Calculated properties

Na₂Sb₂Te₃Se [#6]; DFT (PBEsol); ΔHf: -0.5 eV per atom